DFT results

Rh(C2H4)2(acac) + HI → RhH(C2H4)2(acac)I (gas phase, oxidative addition), acac: acetylacetonate by ωB97X-D3(BJ) => Hirshfeld charge on the Rh in the first reactant 0.36 e, I-H distance (reacting bond in the second reactant) 1.61 Å, I-H Mayer bond order (reacting bond in the second reactant) 0.99, Hirshfeld charge on the I in the second reactant -0.06 e